First-principles data

C3GeSi8 (Pmm2), neutral vacancy on the silicon sublattice (V(Si)) (site 2 of 5), supercell size: 48 atoms by TM => density of states within about 0.4 eV of the Fermi level 0.180 states/eV per atom
L12 Rh3Ta, molybdenum substituting for rhodium (Mo(Rh)), on 1 of 24 sublattice sites by DFT (PBEsol) => density of states within about 0.4 eV of the Fermi level 0.628 states/eV per atom